We ran r2SCAN ΔSCF on r2SCAN+rVV10 geometries on a C atom (in C12H29N3Ta; bonded to 3 H and C; one of 7 alike) of the adsorbed product of the step Ta(NtBu)(NEt2)3 → Ta(NtBu)(NEt2)2* + NEt2* on clean TiN(100) surface (adsorption density 0.86 nm⁻²) (remark: not checked against measurements; the product may have lower forms; the hole is probably overscreened in this small cell) and found that its core-level C 1s binding-energy shift (relative to C bonded to 3 H and C in gaseous Ta(NtBu)(NEt2)3, C-C 1.53 Å, after adding the adsorbate-free surface's work function) is -1.18 eV and its final-state (screening) part of the C 1s shift (relative to C bonded to 3 H and C in gaseous Ta(NtBu)(NEt2)3, C-C 1.53 Å, after adding the adsorbate-free surface's work function) is -1.90 eV.
We ran CCSD(T)//ωB97X-D3(BJ) on the gas-phase EI fragmentation pathway WF2Cl4 + e⁻ → WFCl4 + F⁺ + 2e⁻ (remark: not checked against measurements; some of this molecule's thresholds have a large triples correction) and found that its reaction threshold energy from thermochemistry at 0 K is 21.22 eV.
We ran PW6B95-D3(BJ)//ωB97X-D3(BJ) on the reactant complex of the gas-phase abstraction Zr(N(CH3)2)4 + CH3 → Zr(CH3NCH2)(N(CH3)2)3 + CH4 (spin doublet) (remark: not checked against measurements) and found that its enthalpy relative to the separated reactants at 298 K is -11.5 kJ mol⁻¹.
When the splitting of adsorbed SiBrI2 into adsorbed SiBrI and one iodine adatom on the silicon-terminated (210) face of HfSi (axis lengths b < c < a) is calculated with rev-vdW-DF2, the Si–I distance in the transition state, breaking bond is 3.25 Å, the absolute value of the transition-state imaginary frequency, frozen slab is 61 cm^-1, the net adsorbate charge at the transition state from Bader analysis is -0.83 e and the ZPE difference between transition state and initial state is -0.01 eV.
When interstitial N paired with an Y-for-Al substitution in w-AlN (charge +1, spin 1, about C1 symmetry, nucleus: N with 1 N at 1.25 Å, 2 Al at 1.81 to 2.30 Å and 1 Y at 2.31 Å, part of the defect and with the most spin) is calculated with HSE06, the p contribution to the site's PAW-sphere spin magnetisation is 0.622 electrons.
When interstitially incorporated P in amorphous Ta75Si25 (relaxation started from the biggest holes in the network, averaged over sites) is calculated with RPBE on r2SCAN geometries (remark: not checked against measurements; a learned potential made the glass), the solution energy with respect to elemental bulk P is -0.97 eV.
When a surface Al atom (bonded to 5 O, and to S of the adsorbate; 0.2 Å below the adsorbate-free surface's top heavy atom) beside intact adsorbed EtSH on bare (1-102) surface of α-Al2O3 (adsorption density 0.82 nm⁻²) is calculated with HSE06 ΔSCF on r2SCAN+rVV10 geometries (remark: its lab check passed, but had no case like this; its calibration, in a metal, may not carry over; at best metastable, as a reacted form is lower), the binding energy Eb of the aluminum 2p3/2 level with respect to the vacuum level of the surface without adsorbates (calibrated to one measured line) is 79.07 eV.
We ran harmonic transition-state theory on rev-vdW-DF2 on Si2Cl6* dissociation into SiCl2SiCl3* and Cl* on Si-terminated NbSi2(10-12) with 5.2 preadsorbed Br atoms per nm² (slab cell with a surface area of 1.53 nm²) (remark: this method missed its lab check on clean surfaces' barriers; the surface itself rearranges; DFT didn't follow the whole path; may be too fast, as any rise to the separated fragments isn't counted) and found that its log10 of the forward rate constant in s⁻¹ at 200 °C is 2.1, its log10 of the forward rate constant in s⁻¹ at 300 °C is 3.8 and its log10 of the forward rate constant in s⁻¹ at 400 °C is 5.0.
When an isolated slab with 6 metal-atom layers built from bulk ferroelectric Pca21 ZrO2 in the (001) orientation (bulk P ∥ c, 2 HCl/face taken up in a 27 Å² cell, P+ and P− faces as cut) is calculated with HSE06 on r2SCAN+rVV10 geometries (remark: not checked against measurements; the film left that phase as it relaxed, and what it became depends on the search; rough, as the bare film leaves this phase), the E_ads per HCl on the clean slab (negative if exothermic) is -1.147 eV.
We ran rev-vdW-DF2//r2SCAN+rVV10 on the etch step (*O)2(*SiCl)SiCl + Cl2(g) → (*O)2SiCl2 + *SiCl2 (Cl2 breaking the Si-Si dimer bond; O inserted in two of its back bonds) on Cl-terminated Si(100)-(2×1) (one Cl per dimer atom) (A_cell = 1.18 nm²) (remark: not checked against measurements) and found that its E_ads of the reactant (negative if bound) is -0.15 eV and its product energy relative to the separated reactants is -2.69 eV.
We ran PBEsol with a finer k-mesh on r2SCAN+rVV10 geometries on a shorted metal-ferroelectric-metal structure of Pca2_1 Hf0.5Zr0.5O2(001) with O-terminated IrO2(100) as top and bottom electrodes (8 cation planes thick, ordered alloy, rutile IrO2 strained to fit the film, abrupt single-domain model, polarization counted from cubic fluorite, with 1/2 O added and 1/2 H added for each outermost cation at its top interface, polarized toward the top interface) (remark: the same calculation in HSE06 missed its lab check; sensitive to spin) and found that its electron Schottky barrier height with polarization pointing away from the interface is 3.10 eV, its EC − EF at the interface that the polarisation points towards is 3.23 eV, its depth of the valence-band maximum below the electrode Fermi level (P away from the interface) is 0.96 eV and its p-type Schottky barrier with polarisation pointing towards the interface is 0.83 eV.
When an Y-for-Ti substitution paired with a N-for-O substitution in anatase TiO2 [I41/amd] (charge -1, spin 1/2, about C2v symmetry, nucleus: O with 2 Ti at 1.85 to 1.93 Å and 1 Y at 2.14 Å, 2.73 Å from the atom with the most spin, mean of 2 alike) is calculated with HSE06 (remark: this charge is never the stable one), the isotropic ¹⁷O HFCC is -0.36 MHz, the anisotropic part b of the ¹⁷O hyperfine interaction (A∥ = a_iso + 2b) is 0.61 MHz, the ¹⁷O CQ is -0.72 MHz, the EFG asymmetry parameter η is 0.89, the N↑ − N↓ in the atom's Voronoi cell is 0.004 electrons and the p contribution to the site's PAW-sphere spin magnetisation is 0.004 electrons.
When F diffusing along the (11-22)[1-100] STGB of hcp Ru is calculated with r2SCAN (remark: this method missed its lab check), the energy of the segregated solute minus that at its most stable site in bulk Ru is -0.98 eV.
When rock-salt AlN co-doped with 12.5 at.% Zn and 4.17 at.% W (cation basis) (zero pressure, one Al40Zn6W2N48 SQS) is calculated with r2SCAN (remark: not checked against measurements), the cell length a is 4.098 Å.
We ran r2SCAN with HSE06 band edges on Pd at an interstitial site in orthorhombic Si2CN4 [Aea2] (remark: a lower state may be missing; less sure for a partly filled d or f shell; a charge may not be stable; the host's gap may be too narrow) and found that its trap level Et − Ev (0/-1) is 4.03 eV, its trap depth Ec − Et (0/-1) is 1.75 eV, its trap level Et − Ev (-1/-2) is 4.03 eV and its trap depth Ec − Et (-1/-2) is 1.74 eV.
We ran r2SCAN with HSE06 band edges on a Pt-for-La substitution in hexagonal La2O3 [P-3m1] (remark: spin-orbit coupling matters here, and is left out; less sure for a partly filled d or f shell; r2SCAN misplaces the host's 4f levels; the host's gap may be too narrow) and found that its trap level Et − Ev (+4/+2) is 0.77 eV, its trap depth Ec − Et (+4/+2) is 4.51 eV, its trap level Et − Ev (+2/+1) is 1.03 eV, its trap depth Ec − Et (+2/+1) is 4.25 eV, its trap level Et − Ev (+1/-1) is 1.82 eV and its trap depth Ec − Et (+1/-1) is 3.47 eV.